rev-vdW-DF2 gives an adlayer of Al(CH3) on Al/Cu-terminated η2-CuAl(001) (axes b < c < a) (1.23 nm² cell) (remark: lies above a mixture of thinner and denser layers in rev-vdW-DF2) a work function (4.1 per nm²) of 4.49 eV and a mean Bader charge per adsorbate (4.1 per nm²) of 0.34 e. harmonic transition-state theory on r2SCAN+rVV10//rev-vdW-DF2 predicts that the reaction Cu(dmap)2* → Cu(CH3N(CH3)CH2C(CH3)O)(dmap)* + H* on Al/Cu-terminated θ-CuAl2(101) (dmap: 1-dimethylamino-2-propoxide) (remark: the same calculation in rev-vdW-DF2 missed its lab check on barriers; the barrier may be far too high, as the path may not begin at the reactant's lowest pose; it probably has a faster way to split) has a log10 of the reaction probability per collision from the gas (300 °C) of 0.0. r2SCAN ΔSCF on r2SCAN+rVV10 geometries gives a surface Mo atom (bonded to 10 Mo, and to 2 C of the adsorbate; level with the adsorbate-free surface's top heavy atom; one of 3 alike) beside intact adsorbed Ru(acac)3 on clean Mo(110) (coverage 0.65 per nm²) (remark: its lab check passed, but had no case like this; partly dissociated, with a bond stretched by over 18%; at best metastable, as a reacted form is lower) a core-level Mo 3d5/2 binding energy (from the Fermi level, calibrated to one measured line) of 227.66 eV, a core-level Mo 3d5/2 binding-energy shift (relative to the substrate's own line) of -0.24 eV, an initial-state part of the Mo 3d5/2 shift (relative to the substrate's own line) of -0.16 eV and a final-state (screening) part of the Mo 3d5/2 shift (relative to the substrate's own line) of -0.08 eV. HSE06 ΔSCF on r2SCAN geometries predicts that B on the Mg site neighboring Sc on the Mg site in magnesium oxide (MgO) (charge 0, atom: B with 2 O at 1.47 to 1.50 Å and 2 Mg at 2.51 to 2.53 Å, part of the defect) (remark: such values missed their lab check, which had only other elements) has a core-level B 1s binding-energy shift (relative to B on Mg's site at charge +1) of -3.67 eV.